crystal; symmetry; system; functional; result
rhombohedral Zr6CO; R32; (0001) slab, terminated by a half layer of O, with 3 Zr beneath; DFT (r2SCAN); E_vac − EF 4.1 eV
Ta6SnSb; Pm-3; (100) surface, ending in half a plane of Ta2Sb over Ta; DFT (r2SCAN); E_surf 2.3 J m-2
orthorhombic Sn3SrSb4; Pnma; Sb_Sn–Sn_Sb double antisite, charge: 0; r2SCAN+rVV10; formation energy of a pair of neighbouring anti-site defects 0.03 eV
B19 PtTi; -; (101) slab, Ti-terminated, with Pt beneath; DFT (r2SCAN); direction-averaged surface stress (tensile positive) 0.5 N/m